Computed values

## MgI2, two-dimensional crystal
PET-MAD-S 1.6+D3(BJ) (machine-learned potential) results
formation energy per atom: -1.42 eV per atom

## ordered In0.5Al0.5P (space group Pmc21)
GFN1-xTB (tight binding) results
cell volume per atom: 23.7 Å³ per atom

## Ce2TeI2, sheet, two layers, turned 180°, I over I
PBE+D3(BJ) results
lattice constant a: 4.346 Å
average nearest-neighbour interatomic distance: 3.146 Å
thickness between the outermost atoms: 19.34 Å
interlayer separation d (center to center): 11.67 Å

## TiSnSe4 (space group P2221), 2:2 superlattice
GGA-PBE results
hole effective mass (harmonic mean over directions): 1.117 m_0